{"formula": "NbO4W", "sg": "No. 10", "xc": "PBEsol", "remark": "doubtful: it includes the strain energy of another functional's geometry", "formation energy per atom [eV per atom]": -2.0}
{"formula": "AgCu3Hg2", "sg": "No. 164", "xc": "HSE06", "formation energy per atom [eV per atom]": 0.0}